Calculated properties

- In2O3 in the amorphous state, O atom (bonded to 3 In; 3.96 Å from the defect) at interstitial H (charge -1; as H on metal; nearest metals In at 2.0 Å, In at 2.0 Å, In at 2.6 Å, In at 2.8 Å and In at 3.4 Å): LAK on r²SCAN geometries (remark: such values missed their lab check; a learned potential made the glass; usually not the lowest form at this charge) ¹⁷O quadrupole coupling constant (C_Q) 3.15 MHz
- cubic Cu in Fm-3m, no. 225, interstitial B paired with Al substituting for Cu, 108-site supercell, 4.06 Å apart, sharing 1 host neighbour, B beside 6 Cu: r2SCAN (remark: not checked against measurements; the lone B has another site of nearly the same energy; may not be converged with the k-mesh) binding energy Eb (positive values indicate an attractive interaction) 0.008 eV
- bare cobalt(0001), reaction HfCl4 → HfCl3* + Cl* at a full inhibitor layer of acetic acid (bound by AcOH → C2H3O2* + ½ H2; 6.8 per nm²), 1.47 nm² cell, gas at 10 Pa: transition-state theory on optB88-vdW//r²SCAN+rVV10 (remark: not checked against measurements; from a constrained structure, not a true saddle; the inhibitors move aside, over an unknown barrier; the product can fall back, so it assumes a further step that takes 1 s; the top may be a constrained point on the way into the layer; with estimated vibrations) log10 of the site-normalized net reaction rate in s⁻¹ at 150 °C, with competing channels neglected 0.3, log10 of the site-normalized net reaction rate in s⁻¹ at 250 °C, with competing channels neglected -2.2, log10 of the site-normalized net reaction rate in s⁻¹ at 350 °C, with competing channels neglected -3.8
- elementary step Mo(CH3)F5* + H* → MoF5* + CH4* on Mo(111): r²SCAN+rVV10//rev-vdW-DF2 (remark: the same calculation in rev-vdW-DF2 missed its lab check; a much lower path may exist; further bonds break past the saddle) ΔE‡ from the separately adsorbed reactants 1.18 eV
- tetragonal CuAl2 in I4/mcm, no. 140, off-center H_Cu: LAK + defect scattering theory (remark: not checked against measurements) average residual resistivity per at.% over crystal directions, dilute limit 4.11 μΩ cm per at.%
- hafnon (HfSiO4), Si_Hf center, charge +1, spin 1/2, about C1 symmetry, nucleus: Si with 4 O at 1.57 to 1.67 Å, 1.67 Å from the atom with the most spin: r²SCAN on HSE06 geometries (remark: a lower, rearranged state exists) Voronoi spin population of the atom -0.017 electrons
- gas-phase reaction HN(CH3)2 + Si(NH2)(OSiH3)3 → NH3 + Si(OSiH3)3(N(CH3)2), second reactant: a molecular model of an amino group on oxide; surface modeled: silicon oxynitride: transition-state theory with Eckart tunneling on PBE0-D3(BJ)//ωB97X-D3(BJ) (remark: not checked against measurements; part of the path wasn't followed, so the barrier may be higher) log10 rate constant (cm3 molecule-1 s-1, 100 °C, high-P limit) -28.0, log10 rate constant (cm3 molecule-1 s-1, 200 °C, high-P limit) -25.7, log10 rate constant (cm3 molecule-1 s-1, 300 °C, high-P limit) -24.1, log10 rate constant (cm3 molecule-1 s-1, 400 °C, high-P limit) -23.0
- the reaction CH2NH2* → CH2NH* + H* on W(110): RPBE//rev-vdW-DF2 (remark: not checked against measurements) ΔrE for separately adsorbed species -0.80 eV